formula  symmetry  case  functional  remark  result
m-hafnium(IV) oxide  -  Lu–vacancy defect pair (LuHf–VO), on the O site with 3 Hf neighbours at a mean 2.08 Å, net spin 1 μB at charge 0 and 0 μB at charge -1  HISS  such values missed their lab check  Franck–Condon energy EFC in final charge state 0, from the ground-state geometry of initial charge state -1 1.05 eV; electron–phonon coupling strength (Huang–Rhys factor) in charge state 0, from the geometry of charge state -1 32; ħΩ (charge 0, 0/-1 configuration coordinate) 26 meV; Franck–Condon energy EFC in final charge state -1, from the ground-state geometry of initial charge state 0 0.99 eV; electron–phonon coupling strength (Huang–Rhys factor) in charge state -1, from the geometry of charge state 0 31; ħΩ (charge -1, 0/-1 configuration coordinate) 26 meV
wurtzite GaN  P63mc  Zn on Ga's site next to a vacancy of Ga, net spin 0 μB at charge 0 and 1 μB at charge -1, in a metastable form at charge -1  DD-r2SCAN  the same atoms are lower as another defect; such values missed their lab check  Franck–Condon energy EFC in final charge state 0, from the ground-state geometry of initial charge state -1 1.01 eV; electron–phonon coupling strength (Huang–Rhys factor) in charge state 0, from the geometry of charge state -1 22; ħΩ (charge 0, 0/-1 configuration coordinate) 42 meV; Franck–Condon energy EFC in final charge state -1, from the ground-state geometry of initial charge state 0 1.01 eV; electron–phonon coupling strength (Huang–Rhys factor) in charge state -1, from the geometry of charge state 0 24; ħΩ (charge -1, 0/-1 configuration coordinate) 39 meV
wurtzite AlN  P63mc  P on N's site, net spin 0 μB at charge +2 and 1 μB at charge +1, in a metastable form at charge +2  HSE06  a lower electronic state was found; such values missed their lab check  Franck–Condon energy EFC in final charge state +2, from the ground-state geometry of initial charge state +1 1.07 eV; Franck–Condon energy EFC in final charge state +1, from the ground-state geometry of initial charge state +2 3.17 eV
bixbyite diindium trioxide  Ia-3  Tc at the In position (TcIn), on the In site with 6 O neighbours at a mean 2.19 Å, net spin 1 μB at charge +3 and 2 μB at charge +2  HISS  such values missed their lab check  Franck–Condon energy EFC in final charge state +3, from the ground-state geometry of initial charge state +2 1.09 eV; electron–phonon coupling strength (Huang–Rhys factor) in charge state +3, from the geometry of charge state +2 26; ħΩ (charge +3, +3/+2 configuration coordinate) 38 meV; Franck–Condon energy EFC in final charge state +2, from the ground-state geometry of initial charge state +3 1.17 eV; electron–phonon coupling strength (Huang–Rhys factor) in charge state +2, from the geometry of charge state +3 30; ħΩ (charge +2, +3/+2 configuration coordinate) 35 meV
alpha-quartz silicon(IV) oxide  P3_221  B–P defect pair (BSi–PSi), net spin 0 μB at charge 0 and 1 μB at charge -1, in a metastable form at charge 0  HSE06  one charge is never the lowest (negative U); from an extrapolated curve; such values missed their lab check  Franck–Condon energy EFC in final charge state -1, from the ground-state geometry of initial charge state 0 3.92 eV; electron–phonon coupling strength (Huang–Rhys factor) in charge state -1, from the geometry of charge state 0 85
β-trisilicon tetranitride  P6_3/m  B–C defect pair (BSi–CSi), net spin 0 μB at charge -1 and 1 μB at charge -2  r2SCAN  the pair isn't bound at some charges; from an extrapolated curve; such values missed their lab check  Franck–Condon energy EFC in final charge state -2, from the ground-state geometry of initial charge state -1 2.23 eV; electron–phonon coupling strength (Huang–Rhys factor) in charge state -2, from the geometry of charge state -1 48
alpha-aluminum(III) oxide  -  Si–H defect pair (Si_{Al}–H_{i}), net spin 0 μB at charge +2 and 1 μB at charge +1  DD-r2SCAN  it has rearranged away from the named sites; one charge is never the lowest (negative U); the pair isn't bound at some charges; from an extrapolated curve; such values missed their lab check  Franck–Condon energy EFC in final charge state +1, from the ground-state geometry of initial charge state +2 4.55 eV
Si2N2O  Cmc21  F on O's site, net spin 1 μB at charge 0 and 0 μB at charge -1, in a metastable form at charge -1  HSE06  one charge is never the lowest (negative U); such values missed their lab check  Franck–Condon energy EFC in final charge state 0, from the ground-state geometry of initial charge state -1 1.43 eV; electron–phonon coupling strength (Huang–Rhys factor) in charge state 0, from the geometry of charge state -1 33; ħΩ (charge 0, 0/-1 configuration coordinate) 38 meV; Franck–Condon energy EFC in final charge state -1, from the ground-state geometry of initial charge state 0 1.45 eV; electron–phonon coupling strength (Huang–Rhys factor) in charge state -1, from the geometry of charge state 0 32; ħΩ (charge -1, 0/-1 configuration coordinate) 39 meV
β-Ga2O3  C2/m  Fe on Ga's site next to interstitial H, on the Ga site with 6 O neighbours at a mean 2.00 Å, net spin 4 μB at charge +2 and 5 μB at charge +1  r2SCAN  the pair isn't bound at some charges; from an extrapolated curve; such values missed their lab check  Franck–Condon energy EFC in final charge state +2, from the ground-state geometry of initial charge state +1 0.94 eV; electron–phonon coupling strength (Huang–Rhys factor) in charge state +2, from the geometry of charge state +1 20
4H-carborundum  -  Mg–vacancy defect pair (MgSi–VSi), on the quasi-cubic site of Si and the quasi-cubic site of Si, net spin 1 μB at charge +1 and 0 μB at charge 0  HISS  the spin is unsure; may be a broken-symmetry spin state; the same atoms are lower as another defect; such values missed their lab check  Franck–Condon energy EFC in final charge state +1, from the ground-state geometry of initial charge state 0 0.45 eV; electron–phonon coupling strength (Huang–Rhys factor) in charge state +1, from the geometry of charge state 0 7.5; ħΩ (charge +1, +1/0 configuration coordinate) 54 meV; Franck–Condon energy EFC in final charge state 0, from the ground-state geometry of initial charge state +1 0.53 eV; electron–phonon coupling strength (Huang–Rhys factor) in charge state 0, from the geometry of charge state +1 8.1; ħΩ (charge 0, +1/0 configuration coordinate) 60 meV
elemental silicon  -  substitutional Rh impurity (RhSi)  DD-RSH-CAM  unreliable, as a larger cell changes the relaxation energy greatly  lattice reorganization energy λ (h⁺ capture, initial q = 0) 0.21 eV
zinc-blende GaAs  F-43m  Sn on Ga's site next to a vacancy of As, net spin 1 μB at charge +1 and 0 μB at charge 0, in a metastable form at charge +1  r2SCAN  one charge is never the lowest (negative U); such values missed their lab check  Franck–Condon energy EFC in final charge state 0, from the ground-state geometry of initial charge state +1 0.56 eV